Crystal & Case & Theory & Remark & Result \\
\hline
gas-phase dissociation WCl5(NCMe)⁺ → WCl5 + MeCN⁺ & NCMe: acetonitrile & ωB97M-V//ωB97X-D3(BJ) & not checked against measurements; far from the other functionals & D(0 K) 4.65 eV \\
amorphous InGaZnO_x (In/Ga/Zn molar ratio 5/1/6) & O atom (neighbours Ga at 1.85 Å (which has 4 O), In at 2.03 Å (5 O), In at 2.18 Å (5 O); 2.85 Å from the defect) at an O vacancy holding one H (charge +1; as H on metal; the missing O was bonded to 3 In; nearest metals In at 2.1 Å, In at 2.3 Å, In at 2.6 Å, In at 2.9 Å and In at 3.3 Å) & LAK on r2SCAN geometries & such values missed their lab check; a learned potential made the glass & nuclear quadrupole coupling constant C_Q of ¹⁷O 4.95 MHz; ηQ 0.31 \\